DFT results

We ran r²SCAN+rVV10 on one He atom in amorphous-phase Ta2O5 (at one cell's lowest site, centred 3.16 Å from the nearest atom of the undisturbed glass, closest contact He to O 3.16 Å, at rest) (remark: a learned potential made the glass) and found that its harmonic wavenumber of the guest with the glass held still (highest mode) is 80 cm-1.
When the gas-phase reaction PF3 + H2O → PF2(OH) + HF is calculated with PBE0-D3(BJ), the magnitude of the transition state's imaginary frequency is 430 cm-1, the O-H distance in the transition state (breaking bond) is 1.042 Å, the P-F distance in the transition state (breaking bond) is 1.948 Å, the F-H distance in the transition state (forming bond) is 1.403 Å and the P-O distance in the transition state (forming bond) is 1.848 Å.
We ran PBEsol (partly with r²SCAN force constants) + T-matrix and Boltzmann transport on O_i in zinc-blende InP (F-43m, #216) (neutral, 1e20 defects/cm³) (remark: the same calculation in r2SCAN missed its lab check; rough, as an atom is too loosely held to be harmonic) and found that its mean phonon-defect scattering rate from the force-constant change alone (0.5 THz) is 0.057 ns⁻¹, its mean phonon-defect scattering rate from the force-constant change alone (1 THz) is 68 ns⁻¹, its mean phonon-defect scattering rate from the force-constant change alone (1.5 THz) is 38 ns⁻¹, its mean phonon-defect scattering rate from the force-constant change alone (2 THz) is 41 ns⁻¹ and its mean phonon-defect scattering rate from the force-constant change alone (3 THz) is 3.9 ns⁻¹.
We ran PBEsol ΔSCF on r²SCAN+rVV10 geometries on an O atom (in C2H4O; bonded to C, and to Si of the surface; accepting an H bond from O) of reacted MeCHO (turned into C3H7O (with CH3 from the slab, on Si)) on α-cristobalite SiO2(101) slab terminated by 2.4 Me3SiO and 2.4 OH groups per nm² of surface (coverage 0.61 per nm²) (remark: not checked against measurements; one of several forms of this termination; other products may be lower) and found that its core-level O 1s binding-energy shift (relative to O bonded to C in gaseous MeCHO) is -1.55 eV.
We ran r²SCAN ΔSCF on the (In_Hf–v_O) defect complex in baddeleyite-type HfO2 (charge +1, on the O site with 3 Hf at 2.04 to 2.14 Å, atom: O with 2 Hf at 2.00 to 2.11 Å and 1 In at 2.15 Å, 2.2 Å from the defect) (remark: such values missed their lab check) and found that its core-level O 1s binding-energy shift (relative to the same site in the perfect crystal) is 0.30 eV, its core-level O 1s binding-energy shift (relative to the mean over O's sites in the perfect crystal) is 0.05 eV, its initial-state part of the O 1s shift (relative to the same site in the perfect crystal) is 0.47 eV and its final-state (screening) part of the O 1s shift (relative to the same site in the perfect crystal) is -0.17 eV.
We ran r²SCAN+rVV10//rev-vdW-DF2 on the reaction Ru(CH2C(CH)CH2)* → Ru* + CH2C(CH)CH2* on Ru(10-11) (remark: this method puts whole depositions too far uphill) and found that its reaction energy (each species adsorbed separately) is 0.08 eV.
We ran r2SCAN meta-GGA on an O atom (neighbours In at 2.10 Å (which has 4 O), In at 2.12 Å (5 O), In at 2.21 Å (5 O); 2.67 Å from the defect) at an O vacancy holding one H (charge +1; as H on metal; the missing O was bonded to 3 In; nearest metals In at 2.2 Å, In at 2.2 Å, In at 2.3 Å, In at 3.8 Å and In at 3.8 Å) in In2O3 with an amorphous structure (remark: such values missed their lab check; a learned potential made the glass) and found that its quadrupole coupling C_Q of ¹⁷O is 5.17 MHz and its field-gradient asymmetry η is 0.28.
We ran rev-vdW-DF2 on RhCl* on the Si-terminated RhSi(011) surface (MnP structure type, axes b < a < c) (remark: some starts fell apart, so it may be short-lived) and found that its net Bader charge on the adsorbate is -0.96 e, its work function change on adsorption (one adsorbate per 1.58 nm²) is 0.29 eV and its highest harmonic wavenumber of the adsorbate is 326 cm-1.
When Al2O3 (R-3c, #167) (corundum-type structure, in biaxial tension in (10-10), equal strains in the plane, free along its normal) is calculated with GGA-PBEsol (remark: past the first instability in r2SCAN), the mean in-plane true stress (at 10% biaxial strain) is 33.2 GPa, the mean in-plane true stress (at 10.3% biaxial strain) is 33.4 GPa, the mean in-plane true stress (at 10.5% biaxial strain) is 33.4 GPa, the mean in-plane true stress (at 10.8% biaxial strain) is 32.6 GPa, the mean in-plane true stress (at 11% biaxial strain) is 30.2 GPa and the mean in-plane true stress (at 11.2% biaxial strain) is 27.0 GPa.
When a free-standing (0001) film of 5 cation layers cut from layered hexagonal (P63/mmc) GaN (indexed on a 3.3 × 3.3 × 4.7 Å cell, bare) is calculated with r²SCAN on r²SCAN+rVV10 geometries (remark: not checked against measurements), the surface energy (mean of both faces) is 0.41 J/m2, the energy relative to the bulk wurtzite (P63mc) phase is 595.2 meV per cation, the energy of the crystal that it was cut from relative to the bulk wurtzite (P63mc) phase is 498.2 meV per cation and the magnitude of the difference between its faces' vacuum levels is 0.02 eV.
When interstitial B in AlSb (F-43m) is calculated with DD-RSH-CAM, the distance from the B atom to its nearest neighbour, Al (charge -1) is 2.10 Å.
We ran scalar-relativistic PBE0 on the isolated neutral Cr–Pb diatomic system (lowest electronic state found, spin-unrestricted) (remark: unlike r2SCAN's) and found that its net number of unpaired spins (1.4 Å apart) is 2.
We ran optB88-vdW//rev-vdW-DF2 on Ti(CH3CH(CH3)O)(NH) on N/Ti-terminated TiN(100) (remark: the same calculation in rev-vdW-DF2 missed its lab check) and found that its formation energy (against Ti(s), CH4(g), H2O(g), NH3(g) and H2(g)) is -0.43 eV.
We ran rev-vdW-DF2//r²SCAN+rVV10 on the reaction SnH3* → SnH* + H2(g) (elimination from an adsorbed fragment; the group's H leaves with one of its own H atoms) at two bonded surface atoms (Si-SnH3 and Si-H) on otherwise H-saturated Si(110) (1.25 nm² cell) (remark: not checked against measurements; a higher saddle may lie on the way; the surface rearranged as it relaxed) and found that its activation barrier is 1.17 eV and its reverse barrier (from the adsorbed products) is 0.90 eV.
We ran r2SCAN meta-GGA on an O atom (bonded to 2 In and 1 Ga at 1.85 to 2.12 Å) in amorphous InGaZnO4 with a low mass density of 4.75 g cm⁻³ (defect-free, quenched sample 8) (remark: such values missed their lab check; a learned potential made the glass) and found that its quadrupole coupling C_Q of ¹⁷O is 5.11 MHz and its field-gradient asymmetry η is 0.56.
We ran LAK on r²SCAN geometries on an O atom (bonded to 3 Ga; 2.43 Å from the defect) at interstitial H (charge -1; as H on metal; nearest metals Zn at 1.6 Å, Ga at 1.8 Å, Ga at 2.7 Å, Ga at 3.4 Å and Ga at 3.4 Å) in amorphous phase of In-Ga-Zn-O with 1:4:1 cation stoichiometry (remark: such values missed their lab check; a learned potential made the glass; usually not the lowest form at this charge) and found that its quadrupole coupling C_Q of ¹⁷O is 5.21 MHz.
When As_S in wurtzite CdS (P6_3mc, #186) is calculated with r²SCAN+rVV10 with HSE06 band edges (remark: may be too deep; this method missed its lab check), the transition level above valence band (+3/+1) is 0.33 eV and the transition level below conduction band (+3/+1) is 1.90 eV.
When IrF4 on the (211) surface of iridium is calculated with rev-vdW-DF2 (remark: this method missed its lab check; some starts fell apart, so it may be short-lived), the adsorption energy (negative if bound) is -3.29 eV and the formation energy (against Ir(s), HF(g) and H2(g)) is 1.49 eV.
When the initial uptake of dicarbonyl(methylcyclopentadienyl)(nitrosyl)molybdenum with no inhibitor on clean Ru(0001) surface versus an a-SiO2 surface with 4.1 OH groups per nm² (precursor at 10 Pa) is calculated with transition-state theory on optB88-vdW//r²SCAN+rVV10 (no better than guessing on published processes) (remark: r2SCAN+rVV10 missed its lab check on sticking probabilities; first steps on ideal surfaces, not a film's selectivity; one patch of a glass that a learned potential made; the limits are for a further step that takes 1 s or no time; the slab has a lower form; this approach missed its lab check on selectivity; uptake on Ru(0001) may be too high), the lower limit of log10 of the uptake rate on Ru(0001) over that on SiO2 (150 °C) is 0.0 and the upper limit of log10 of the uptake rate on Ru(0001) over that on SiO2 (150 °C) is 11.1.
We ran r²SCAN+rVV10 on (ethylcyclopentadienyl)(pyrrolyl)ruthenium adsorbed on clean (110) surface of molybdenum (1.12 nm² cell) (remark: the adsorbed molecule has a nearly broken bond) and found that its molecular adsorption energy (negative if bound) is -4.46 eV.
We ran r2SCAN meta-GGA on Pd at the coincidence interface of Cu(111) with Ta-terminated trigonal Ta2N(0001) (one solute atom per 0.72 nm², matched at 13:9 surface cells, rotated by 13.9°, Ta2N strained by -1.2% and -1.2%) (remark: not checked against measurements; an idealized interface, with no sites tried inside the Ta2N; the conductor would break within itself first) and found that its free-surface segregation energy from a substitutional site in bulk Cu (negative if bound) (solute on the Ta2N fracture surface) is -0.47 eV.
When Ag on Sn's site in free-standing monolayer 1T-SnS2 is calculated with dielectric-dependent range-separated hybrid r²SCAN (remark: the defect holds the carrier little better than the perfect sheet does; the same atoms are lower as another defect; such values missed their lab check), the transition level above valence band (+2/+1) is 0.27 eV, the transition level below conduction band (+2/+1) is 3.31 eV and the transition level relative to the vacuum level (+2/+1) is -7.76 eV.
We ran scalar-relativistic ωB97M-V on an isolated pair of neutral As and Rb atoms (lowest electronic state found, head-on collision, by centre-of-mass energy) (remark: not checked against measurements) and found that its distance of closest approach (at 1 eV) is 2.257 Å, its distance of closest approach (at 3 eV) is 2.009 Å, its distance of closest approach (at 10 eV) is 1.699 Å, its distance of closest approach (at 30 eV) is 1.417 Å, its distance of closest approach (at 100 eV) is 1.111 Å and its distance of closest approach (at 300 eV) is 0.844 Å.
When an unsupported 6-cation-layer ZrO2 (100) slab cleaved from the antipolar Pbca phase (indexed on a 10.1 × 5.3 × 5.1 Å cell, with 2 NH3 taken up on each face per 27 Å² cell) is calculated with HSE06 on r²SCAN+rVV10 geometries (remark: not checked against measurements; sensitive to the arrangement of H), the magnitude of the difference between its faces' vacuum levels is 0.00 eV and the change in ionisation energy from the bare film (from the bulk band edge, mean of both faces) is -3.20 eV.
We ran GGA-PBEsol on wurtzite AlN with 41.7% Y on the cation sublattice (stress-free, one quasi-random Al28Y20N48 cell) and found that its longitudinal sound speed along c at open circuit is 7.24 km/s.
When the gas-phase reaction SnCl2 + HF → SnFCl + HCl is calculated with ωB97M(2)//PBE0-D3(BJ) (remark: not checked against measurements; the saddle lies below the separated products; the reactants first form a complex; the barrier from the reactants' complex may be much higher), the activation enthalpy at 298 K (one step, from separated reactants) is -5.3 kJ/mol.
When an In atom (bonded to 5 O; 2.97 Å from the defect) at an O vacancy (charge +2; the missing O was bonded to 2 In and 1 Ga; nearest metals Ga at 2.0 Å, Ga at 2.4 Å, In at 2.4 Å, In at 3.0 Å and Ga at 3.0 Å) in amorphous phase of In-Ga-Zn-O with 1:3:2 cation stoichiometry is calculated with r2SCAN meta-GGA (remark: not checked against measurements; a learned potential made the glass; includes a lasting rearrangement of the glass; without the cell's charged background, about 0.2 eV higher per unit of positive charge; with the core hole its sign may differ), the initial-state In 1s binding-energy shift (relative to its element's mean in the defect-free film) is -0.08 eV and the initial-state In 1s binding-energy shift (relative to the same atom without the defect) is 0.00 eV.
We ran detailed balance with unit sticking on r²SCAN+rVV10//rev-vdW-DF2 on HCN adsorbed on Mo/N-terminated β-Mo2N(001) (remark: the same calculation in rev-vdW-DF2 missed its lab check on binding energies) and found that its log10 of the desorption rate constant in s⁻¹ (200 °C) is -10.2, its log10 of the desorption rate constant in s⁻¹ (300 °C) is -5.5 and its log10 of the desorption rate constant in s⁻¹ (400 °C) is -2.2.
We ran r2SCAN meta-GGA on the (As_Si–Mg_Si) defect complex in 4H-SiC (4H polytype, charge +1, Cs symmetry, atom: the defect's Mg, with 4 C as neighbours) and found that its single-atom (Einstein) wavenumber (stiffest axis, with all other atoms held) is 375 cm-1, its single-atom (Einstein) wavenumber (middle axis, with all other atoms held) is 352 cm-1 and its single-atom (Einstein) wavenumber (softest axis, with all other atoms held) is 334 cm-1.
We ran HSE06 hybrid DFT on H adsorbed on free-standing monolayer 1T-PtS2 (remark: a hybrid suits the metal reservoir poorly; not checked against measurements) and found that its formation energy when neutral (from H2 gas) is 0.77 eV.
When an excess Al atom in non-crystalline HfO2 (charge +3, mean over cells' lowest sites) is calculated with r2SCAN meta-GGA (remark: this method missed its lab check; a learned potential made the glass), the distance from Al to its nearest atom is 1.81 Å.
We ran transition-state theory on r²SCAN+rVV10 on methanesulfonic acid adsorbed on clean (110) surface of tungsten (1.13 nm² cell) (remark: a lower, reacted state exists) and found that its Arrhenius activation energy of molecular desorption (250 °C) is 1.18 eV, its log10 of the prefactor of molecular desorption in s⁻¹ (250 °C) is 17.2, its log10 of the rate constant of molecular desorption in s⁻¹ (150 °C) is 3.2, its log10 of the rate constant of molecular desorption in s⁻¹ (250 °C) is 5.9, its log10 of the rate constant of molecular desorption in s⁻¹ (350 °C) is 7.7 and its log10 of the rate constant of molecular desorption in s⁻¹ (450 °C) is 9.0.